Simulation summary

Task: estimate the PBE0-D3(BJ) result for the gas-phase reaction La(tBu)3 → La(tBu)2 + tBu.
Answer: La-L bond length in the reactant (L = leaving ligand, bound through C) 2.463 angstrom, total bond order to the leaving ligand (Wiberg-Mayer analysis) 0.72, reciprocal of the compliance constant of the bond that breaks 126 N/m, total Bader charge of the departing ligand in the reactant complex -0.59 e and bond snapping energy (electronic, unrelaxed fragments) 263 kJ/mol